[r²SCAN on HSE06 geometries] cubic Y2O3 [Ia-3], Zr on Y's site next to a vacancy of O, charge 0, spin 1/2, on the Y site with 6 O at a mean 2.28 Å, about C1 symmetry, nucleus: Y with 5 O at 2.22 to 2.35 Å, 3.76 Å from the atom with the most spin (remark: the isotropic part lacks core polarization): isotropic part of the ⁸⁹Y hyperfine tensor = -17.5 MHz, anisotropic ⁸⁹Y hyperfine parameter b (A∥ = a + 2b) = -2.07 MHz